DFT results

| Crystal | System | Method | Remark | Indium-115 quadrupole coupling constant eQV_zz/h [MHz] | Voronoi spin population of the atom [electrons] |
|---|---|---|---|---|---|
| cubic In₂O₃ | Mg(In), charge +1, spin 1, on the In site with 6 O at a mean 2.19 Å, about C1 symmetry, nucleus: In with 6 O at 2.12 to 2.32 Å, 4.28 Å from the atom with the most spin | DD-PBE0 on HSE06 geometries | a lower, rearranged state exists | -115 | 0.000 |